| Compound | Space group | Case | Functional | Result |
|---|---|---|---|---|
| Mn₂O₃F | Amm2, orthorhombic | at 300 K | r²SCAN+U | v_median of heat carriers along the axis of smallest κ 2.1 km s⁻¹; median phonon lifetime (heat-carrying modes, minimum-κ direction) 11 ps |
| PdBr₂ (palladium bromide) | C2/c, monoclinic | at 600 K | r²SCAN+rVV10 | v_median of heat carriers along the axis of smallest κ 0.88 km s⁻¹; median phonon lifetime (heat-carrying modes, minimum-κ direction) 4.8 ps |
| La₅O₂NS₄ | C2/m, monoclinic | at 600 K | r²SCAN | v_median of heat carriers along the axis of smallest κ 1.9 km s⁻¹; median phonon lifetime (heat-carrying modes, minimum-κ direction) 9.0 ps |
| RhOF | Pmmn | at 600 K | r²SCAN+rVV10 | κ-weighted median phonon group velocity for transport along the most conductive direction 3.6 km s⁻¹; median lifetime of heat-carrying phonons along the direction of highest thermal conductivity 8.2 ps |
| Lu(SeO3)Cl | Pnma | at 300 K | r²SCAN | κ-weighted median phonon group velocity for transport along the most conductive direction 2.1 km s⁻¹; median lifetime of heat-carrying phonons along the direction of highest thermal conductivity 7.1 ps |
| ZrAl8C7 | R-3m | at 600 K | r²SCAN | v_median of heat carriers along the axis of smallest κ 4.7 km s⁻¹; median phonon lifetime (heat-carrying modes, minimum-κ direction) 12 ps |
| SrMgAsF | P4/nmm, tetragonal | at 300 K | r²SCAN | v_median of heat carriers along the axis of smallest κ 2.1 km s⁻¹; median phonon lifetime (heat-carrying modes, minimum-κ direction) 30 ps |
| ThNCl | P4/nmm | at 300 K | r²SCAN | v_median of heat carriers along the axis of smallest κ 1.6 km s⁻¹; median phonon lifetime (heat-carrying modes, minimum-κ direction) 18 ps |
| PbZrO₃ (lead zirconium oxide) | R3̄, rhombohedral | at 300 K | r²SCAN+rVV10 | κ-weighted median phonon group velocity for transport along the most conductive direction 1.8 km s⁻¹; median lifetime of heat-carrying phonons along the direction of highest thermal conductivity 16 ps |
| Pd₂SnO₆ (palladium tin oxide) | C2/m, monoclinic | at 600 K | r²SCAN+rVV10 | v_median of heat carriers along the axis of smallest κ 1.3 km s⁻¹; median phonon lifetime (heat-carrying modes, minimum-κ direction) 20 ps |
| Ti(AsO4)F | C2/c | at 600 K | r²SCAN | κ-weighted median phonon group velocity for transport along the most conductive direction 2.8 km s⁻¹; median lifetime of heat-carrying phonons along the direction of highest thermal conductivity 1.9 ps |
| Er₃BeCrS₇ (erbium beryllium chromium sulfide) | P6₃, hexagonal | at 300 K | r²SCAN | κ-weighted median phonon group velocity for transport along the most conductive direction 2.0 km s⁻¹; median lifetime of heat-carrying phonons along the direction of highest thermal conductivity 10 ps |
| MgMnMo₂N₄ (magnesium manganese molybdenum nitride) | P2/c, monoclinic | at 600 K | r²SCAN | κ-weighted median phonon group velocity for transport along the most conductive direction 3.1 km s⁻¹; median lifetime of heat-carrying phonons along the direction of highest thermal conductivity 2.9 ps |
| Hf3Te2 | I4/mmm | at 300 K | r²SCAN+rVV10 | κ-weighted median phonon group velocity for transport along the most conductive direction 1.7 km s⁻¹; median lifetime of heat-carrying phonons along the direction of highest thermal conductivity 16 ps |
| RbV(SO₄)₂ | R3̄, rhombohedral | at 600 K | r²SCAN+U | v_median of heat carriers along the axis of smallest κ 1.8 km s⁻¹; median phonon lifetime (heat-carrying modes, minimum-κ direction) 2.1 ps |
| HoBi2O4Cl | P4/mmm | at 300 K | r²SCAN | κ-weighted median phonon group velocity for transport along the most conductive direction 2.0 km s⁻¹; median lifetime of heat-carrying phonons along the direction of highest thermal conductivity 12 ps |